DFT results

Mg2Ge2P3N (C2, No. 5) / r2SCAN meta-GGA / P–neighbour distance averaged over the 4 closest atoms 2.431 Å / N–neighbour distance averaged over the 4 closest atoms 2.017 Å